Relaxed structures from a DFT study of one Cr atom on free-standing pristine monolayer 1H-WSe2, at 4% biaxial tension

They can include metastable forms and reference structures, such as a clean host or a free molecule. Learned potentials proposed many of the starting structures, and made any amorphous part.

A slab (CrSe54W27, net moment 4 μB), relaxed in r2SCAN+rVV10:
82
Lattice="15.4402 8.9144 0 -15.4402 8.9144 0 0 0 17" pbc="T T F"
Se -6.874 3.968 6.114
Se -3.445 3.97 6.118
Se -0.002 3.956 6.129
Se 3.441 3.97 6.119
Se 6.869 3.968 6.114
Se -12.016 6.936 6.131
Se -8.585 6.939 6.116
Se -5.154 6.937 6.111
Se -1.719 6.926 6.117
Se 1.715 6.927 6.117
Se 5.15 6.937 6.111
Se 8.581 6.939 6.115
Se 12.012 6.936 6.131
Se -10.283 9.911 6.118
Se -6.859 9.908 6.112
Se -3.434 9.898 6.112
Se -0.002 9.894 6.115
Se 3.429 9.898 6.112
Se 6.854 9.908 6.112
Se 10.278 9.911 6.118
Se -5.141 12.878 6.117
Se -1.718 12.861 6.117
Se 1.714 12.861 6.117
Se 5.137 12.878 6.118
Se -1.728 0.998 6.157
Se 1.724 0.998 6.157
Se -0.002 15.834 6.159
W -3.474 2.004 7.744
W 3.47 2.004 7.744
W -8.586 4.957 7.734
W -5.16 4.963 7.734
W -1.722 4.952 7.742
W 1.717 4.952 7.742
W 5.156 4.963 7.734
W 8.582 4.957 7.734
W -10.291 7.928 7.742
W -6.865 7.928 7.732
W -3.437 7.92 7.732
W -0.002 7.917 7.734
W 3.433 7.92 7.732
W 6.861 7.928 7.732
W 10.286 7.928 7.741
W -8.567 10.901 7.734
W -5.145 10.893 7.732
W -1.72 10.881 7.735
W 1.716 10.881 7.735
W 5.14 10.893 7.732
W 8.562 10.901 7.734
W -0.002 13.815 7.745
W -3.428 13.86 7.742
W 3.423 13.86 7.742
W -0.002 1.999 7.762
W -13.711 7.917 7.761
W 13.708 7.917 7.761
Se -1.764 1.019 9.368
Se 1.758 1.018 9.369
Se -6.875 3.969 9.353
Se -3.454 3.985 9.359
Se -0.002 3.981 9.369
Se 3.449 3.985 9.359
Se 6.871 3.969 9.353
Se -11.994 6.924 9.367
Se -8.576 6.936 9.355
Se -5.155 6.94 9.353
Se -1.721 6.935 9.354
Se 1.717 6.936 9.354
Se 5.151 6.94 9.353
Se 8.572 6.936 9.354
Se 11.99 6.924 9.366
Se -10.266 9.911 9.359
Se -6.856 9.907 9.352
Se -3.437 9.896 9.352
Se -0.002 9.892 9.354
Se 3.432 9.896 9.353
Se 6.852 9.907 9.352
Se 10.261 9.91 9.359
Se -1.727 12.846 9.361
Se 1.722 12.846 9.361
Se -5.148 12.872 9.353
Se 5.144 12.872 9.353
Se -0.002 15.794 9.366
Cr 15.433 8.911 10.889

A slab (CrSe54W27, net moment 2 μB), relaxed in r2SCAN+rVV10:
82
Lattice="15.4402 8.9144 0 -15.4402 8.9144 0 0 0 17" pbc="T T F"
Se -1.729 0.997 6.181
Se -6.869 3.965 6.173
Se -3.437 3.964 6.174
Se -0.008 3.963 6.178
Se 3.437 3.963 6.178
Se 6.866 3.964 6.174
Se -12.014 6.935 6.241
Se -8.575 6.939 6.178
Se -5.146 6.934 6.166
Se -1.718 6.934 6.166
Se 1.714 6.927 6.173
Se 5.147 6.934 6.166
Se 8.575 6.934 6.166
Se 12.004 6.939 6.178
Se -13.726 9.901 6.241
Se -10.283 9.912 6.181
Se -6.859 9.908 6.174
Se -3.433 9.903 6.166
Se 0 9.899 6.174
Se 3.429 9.899 6.174
Se 6.862 9.903 6.166
Se 10.288 9.908 6.174
Se -5.143 12.879 6.173
Se -1.714 12.87 6.178
Se 1.714 12.862 6.181
Se 5.143 12.87 6.178
Se 0.002 15.85 6.241
W -3.442 1.986 7.8
W -0.043 2.003 7.812
W 3.472 2.003 7.812
W -8.58 4.953 7.796
W -5.151 4.957 7.789
W -1.723 4.962 7.792
W 1.714 4.951 7.797
W 5.152 4.962 7.792
W 8.58 4.957 7.789
W -10.255 7.949 7.812
W -6.852 7.924 7.792
W -3.432 7.924 7.786
W -0.004 7.919 7.789
W 3.433 7.919 7.789
W 6.861 7.924 7.786
W 10.281 7.924 7.791
W 13.684 7.949 7.812
W -8.57 10.901 7.8
W -5.142 10.896 7.789
W -1.722 10.885 7.792
W 1.714 10.884 7.8
W 5.151 10.885 7.792
W 8.571 10.896 7.789
W 0.001 13.82 7.812
W 3.428 13.82 7.812
W -3.431 13.868 7.796
W -13.726 7.924 7.865
Se -1.745 1.007 9.434
Se 1.714 1.091 9.439
Se -6.863 3.961 9.409
Se -3.441 3.973 9.411
Se -0.016 3.989 9.419
Se 3.445 3.989 9.419
Se 6.87 3.973 9.411
Se -11.923 6.883 9.439
Se -8.548 6.933 9.419
Se -5.141 6.934 9.41
Se -1.721 6.939 9.41
Se 1.714 6.934 9.409
Se 5.15 6.939 9.41
Se 8.57 6.934 9.409
Se 11.977 6.933 9.419
Se -10.267 9.921 9.434
Se -6.849 9.907 9.411
Se -3.435 9.898 9.41
Se -0.007 9.891 9.411
Se 3.436 9.892 9.411
Se 6.864 9.898 9.409
Se 10.278 9.907 9.411
Se -1.733 12.85 9.419
Se 1.714 12.844 9.434
Se 5.162 12.85 9.419
Se -5.149 12.876 9.409
Se -0.088 15.797 9.439
Cr -13.726 7.924 10.834

A slab (CrSe54W27, net moment 2 μB), relaxed in r2SCAN+rVV10:
82
Lattice="15.4402 8.9144 0 -15.4402 8.9144 0 0 0 17" pbc="T T F"
Se -1.692 0.981 6.241
Se 0.02 3.945 6.241
Se -6.846 3.953 6.172
Se -3.422 3.956 6.18
Se 3.462 3.956 6.181
Se -8.564 6.924 6.17
Se -5.132 6.923 6.172
Se -1.702 6.922 6.177
Se 1.742 6.922 6.177
Se 5.171 6.923 6.172
Se 8.603 6.924 6.17
Se -13.709 9.895 6.241
Se -10.27 9.898 6.177
Se -6.841 9.893 6.164
Se -3.412 9.894 6.164
Se 0.02 9.886 6.17
Se 3.452 9.894 6.164
Se 6.881 9.893 6.164
Se 10.31 9.898 6.177
Se -8.554 12.867 6.172
Se -5.127 12.863 6.164
Se -1.695 12.859 6.172
Se 1.734 12.859 6.172
Se 5.167 12.863 6.164
Se -3.408 15.83 6.177
Se 0.02 15.823 6.18
Se 3.448 15.83 6.177
W -3.451 1.994 7.812
W -5.136 4.946 7.798
W 5.176 4.946 7.799
W -1.737 4.962 7.812
W 1.777 4.962 7.812
W -10.275 7.912 7.795
W -6.845 7.916 7.787
W -3.417 7.922 7.789
W 0.02 7.91 7.795
W 3.457 7.922 7.79
W 6.885 7.916 7.787
W 10.315 7.912 7.795
W -11.95 10.908 7.812
W -8.546 10.883 7.79
W -5.127 10.883 7.783
W -1.698 10.878 7.787
W 1.738 10.878 7.787
W 5.166 10.883 7.783
W 8.586 10.883 7.789
W -3.417 13.845 7.789
W 0.02 13.844 7.799
W 3.457 13.845 7.79
W -6.837 13.855 7.787
W 6.877 13.855 7.787
W -1.694 16.78 7.812
W 1.734 16.78 7.812
W 0.02 1.969 7.866
Se -3.44 3.966 9.433
Se 3.479 3.966 9.433
Se 0.02 4.051 9.44
Se -8.557 6.921 9.407
Se -5.136 6.933 9.409
Se -1.711 6.949 9.418
Se 1.751 6.949 9.418
Se 5.175 6.933 9.409
Se 8.597 6.921 9.407
Se -13.618 9.842 9.44
Se 13.657 9.842 9.44
Se -10.242 9.892 9.418
Se -6.835 9.893 9.407
Se -3.416 9.899 9.407
Se 0.02 9.894 9.407
Se 3.455 9.899 9.407
Se 6.875 9.893 9.407
Se 10.281 9.892 9.418
Se -8.543 12.866 9.409
Se -5.13 12.858 9.407
Se -1.702 12.851 9.409
Se 1.741 12.851 9.409
Se 5.17 12.858 9.407
Se 8.583 12.866 9.409
Se -3.428 15.808 9.418
Se 0.02 15.803 9.433
Se 3.468 15.808 9.418
Cr 0.02 1.969 10.836

A slab (CrSe54W27), relaxed in r2SCAN+rVV10:
82
Lattice="15.4402 8.9144 0 -15.4402 8.9144 0 0 0 17" pbc="T T F"
Se -6.873 3.967 6.111
Se -3.445 3.969 6.114
Se -0.001 3.955 6.129
Se 3.441 3.97 6.116
Se 6.871 3.966 6.112
Se -12.015 6.936 6.126
Se -8.585 6.938 6.114
Se -5.153 6.937 6.109
Se -1.719 6.925 6.115
Se 1.716 6.926 6.113
Se 5.151 6.936 6.109
Se 8.582 6.939 6.115
Se 12.014 6.936 6.13
Se -10.282 9.911 6.116
Se -6.858 9.908 6.109
Se -3.432 9.898 6.11
Se 0 9.894 6.112
Se 3.43 9.898 6.109
Se 6.855 9.907 6.109
Se 10.279 9.911 6.114
Se -5.141 12.878 6.114
Se -1.718 12.862 6.116
Se 1.715 12.862 6.116
Se 5.139 12.878 6.114
Se -1.729 0.997 6.156
Se 1.725 0.996 6.155
Se -0.001 15.835 6.155
W -3.478 2.007 7.742
W 3.47 2.004 7.742
W -1.725 4.95 7.74
W -8.585 4.955 7.731
W -5.159 4.962 7.732
W 1.72 4.954 7.739
W 5.157 4.96 7.732
W 8.584 4.955 7.732
W -10.293 7.927 7.739
W -6.865 7.928 7.729
W -3.436 7.921 7.729
W 0 7.916 7.732
W 3.433 7.921 7.729
W 6.861 7.928 7.729
W 10.29 7.932 7.74
W -8.565 10.9 7.732
W -5.144 10.894 7.729
W -1.718 10.881 7.732
W 1.717 10.88 7.732
W 5.141 10.893 7.729
W 8.563 10.9 7.732
W -0.002 13.82 7.742
W -3.431 13.86 7.74
W 3.428 13.863 7.739
W -0.001 1.996 7.76
W -13.709 7.914 7.758
W 13.71 7.916 7.76
Se -5.154 6.94 9.35
Se 5.152 6.939 9.35
Se -3.435 9.896 9.35
Se 6.852 9.906 9.35
Se -1.765 1.018 9.364
Se -6.875 3.968 9.35
Se -3.454 3.984 9.358
Se -0.001 3.98 9.365
Se 3.45 3.984 9.357
Se 6.872 3.967 9.351
Se -11.993 6.923 9.367
Se -8.576 6.935 9.351
Se -1.721 6.934 9.351
Se 1.718 6.935 9.352
Se 8.573 6.936 9.351
Se 11.992 6.923 9.365
Se -13.68 9.929 9.366
Se -10.265 9.911 9.356
Se -6.855 9.906 9.35
Se 0 9.892 9.351
Se 3.433 9.896 9.35
Se 10.261 9.912 9.358
Se -1.727 12.847 9.357
Se 1.724 12.847 9.356
Se -5.148 12.871 9.352
Se 5.146 12.872 9.351
Se 0.001 15.795 9.365
Cr -0.004 0.001 10.892

A slab (CrSe54W27), relaxed in r2SCAN+rVV10:
82
Lattice="15.4402 8.9144 0 -15.4402 8.9144 0 0 0 17" pbc="T T F"
Se -0.004 4.19 6.772
Se 3.619 15.733 6.764
Se -3.593 15.752 6.8
Se -1.688 1.027 6.919
Se 1.706 0.999 6.906
Se 6.833 3.945 6.88
Se -3.42 3.979 6.877
Se 3.418 3.977 6.873
Se -8.518 6.907 6.869
Se -5.13 6.937 6.868
Se 5.129 6.933 6.87
Se 8.526 6.908 6.88
Se -1.73 7.005 6.87
Se 1.725 7.003 6.871
Se -10.291 9.888 6.871
Se -6.875 9.888 6.87
Se -3.448 9.925 6.871
Se -0.003 9.941 6.877
Se 3.445 9.919 6.868
Se 6.875 9.881 6.871
Se 10.292 9.881 6.882
Se -5.197 12.84 6.879
Se 5.202 12.829 6.867
Se -1.741 12.879 6.881
Se 1.735 12.873 6.874
Se 8.608 12.856 6.876
Se 0.029 15.838 6.925
Cr 0.003 0.007 8.48
W -3.462 1.999 8.5
W 3.451 1.994 8.487
W -0.013 2.401 8.484
W 8.538 4.928 8.502
W -5.127 4.962 8.495
W -1.704 5.034 8.493
W 1.7 5.03 8.493
W 5.122 4.959 8.498
W -10.243 7.874 8.488
W -6.835 7.913 8.495
W 6.833 7.91 8.5
W 10.242 7.875 8.509
W -3.443 7.958 8.497
W -0.003 7.972 8.496
W 3.439 7.955 8.496
W -8.588 10.87 8.497
W -5.176 10.875 8.5
W -1.737 10.91 8.499
W 1.735 10.907 8.495
W 5.173 10.871 8.496
W 8.584 10.869 8.498
W -3.503 13.842 8.509
W -0.001 13.822 8.498
W 3.505 13.837 8.488
W 6.9 13.841 8.493
W -2.057 16.624 8.533
W 2.056 16.611 8.469
Se -1.707 1.009 10.066
Se 1.682 0.995 10.068
Se -6.834 3.945 10.115
Se 6.828 3.942 10.118
Se -3.42 3.98 10.116
Se 3.411 3.971 10.111
Se -8.526 6.908 10.116
Se -5.132 6.935 10.124
Se 5.125 6.933 10.125
Se 8.517 6.907 10.128
Se -1.728 7.003 10.12
Se 1.724 7 10.119
Se -10.3 9.883 10.11
Se -6.878 9.884 10.124
Se -3.447 9.921 10.126
Se 0 9.939 10.116
Se 3.444 9.92 10.123
Se 6.872 9.885 10.125
Se 10.288 9.89 10.123
Se -5.202 12.833 10.129
Se 5.197 12.835 10.118
Se -1.735 12.874 10.123
Se 1.739 12.876 10.114
Se 0.002 15.836 10.061
Se -0.001 4.179 10.208
Se -3.616 15.738 10.236
Se 3.602 15.745 10.2
